First-principles data

1. GaP/Al0.5Ga0.5P interface, strained to GaP (110): HSE06 with spin–orbit coupling electron barrier from the first layer into the second -0.309 eV, hole barrier from the first layer into the second 0.291 eV, theoretical first layer's gap 2.218 eV, theoretical second layer's gap 2.200 eV
2. rhombohedral MoS2 (0001)/ε-GaSe (0001) heterointerface: r²SCAN+rVV10 with HSE06 band edges valence offset (film less substrate) -0.33 eV, conduction offset (film less substrate) -0.70 eV
3. Y/Si (111): r2SCAN meta-GGA interface energy -2.07 J/m²
4. ZrSe3/Cu2WS4 van der Waals heterostructure: HSE06 with r²SCAN's spin-orbit shift theoretical lower sheet's gap 2.485 eV, theoretical upper sheet's gap 1.222 eV
5. crystalline Ir3Nb electrode on Al2O3, interfacial oxygen 2 nm⁻²: r2SCAN meta-GGA (remark: a learned potential made the glass) work function of the parted electrode 5.044 eV, unrelaxed work of separation 2.563 J/m²
6. SiO2 (100) [P41212]/BAs (110) heterointerface: r²SCAN+rVV10 with HSE06 band edges valence offset (film less substrate) -4.22 eV, conduction offset (film less substrate) 1.58 eV
7. MgMoN2 (10-12)/orthorhombic perovskite BaTiO3 (100) heterointerface: r²SCAN+rVV10 with HSE06 band edges valence offset (film less substrate) 3.12 eV, conduction offset (film less substrate) 0.88 eV
8. interface between Pb (111) and GaN (10−10) (wurtzite type): r²SCAN+rVV10 with HSE06 band edges electron barrier 1.20 eV [experimental value: Pb on GaN: Schottky barrier for electrons 0.73 eV ((0001) face, laterally homogeneous, extrapolated to n=1, I/V)]